At the HSE level, N on O's site with added H near the interface of amorphous SiO2 on amorphous InGaZnO4 (1.3 Å into the amorphous InGaZnO4 from interface 1) (remark: one site in one model; one charge is only metastable; the glass itself may hold the carrier; the passivant doesn't stay bonded at the defect; includes a wider rearrangement of the stack; an unsure charge correction; this method missed its lab check) shows a transition level above valence band of amorphous InGaZnO4 (+5/+4) of 3.08 eV and a transition level above valence band of amorphous InGaZnO4 (+4/+3) of 2.67 eV.